r²SCAN+rVV10 run on O6Rb2Zn5 [P-4m2, tetragonal] finished: formation energy = -1.51 eV per atom
DFT-r2SCAN run on Ti3Hg2C2 [R-3m] finished: formation energy = -0.71 eV per atom
DFT-PBE run on SbScTe [Cmcm, orthorhombic] finished: formation energy = -0.74 eV per atom
r²SCAN+rVV10 run on PtGeP [Pbca] finished: formation energy = -0.51 eV per atom
DFT-r2SCAN run on BCsNa2O3 [Pmmn, orthorhombic] finished: formation energy = -2.13 eV per atom
r²SCAN+rVV10 run on CaO6Ra2 [C2/c, monoclinic] finished: formation energy = -2.05 eV per atom
DFT-r2SCAN run on P4Th3 [I-43d, cubic] finished: formation energy = -1.63 eV per atom [experimental value: formation enthalpy -273 kcal/mol (single crystal, 298 K)]
DFT-r2SCAN run on P4Sc2TbZr [I4/mmm, tetragonal] finished: formation energy = -1.68 eV per atom
r²SCAN+rVV10 run on BaBe2S3 [Cmcm] finished: formation energy = -1.63 eV per atom
HSE06+D3 run on ClO4PbRe [Pmn21, orthorhombic] finished: formation energy = -1.50 eV per atom
DFT-r2SCAN run on In12Mg11O44Y10 [P1, triclinic] finished: formation energy = -2.78 eV per atom
r²SCAN+rVV10 run on GeMo12Se36W6 [P-3m1, trigonal] finished: formation energy = -0.63 eV per atom